Task: estimate the r²SCAN+rVV10 result for monoclinic gold monosulfide (space group C2/m).
Answer: electrons per atom (filled shells, Au 5d) 9.3, band centre from the valence band top (filled shells, Au 5d) -3.64 eV, electrons per atom (filled shells, S 3p) 4.5 and band centre from the valence band top (filled shells, S 3p) -3.45 eV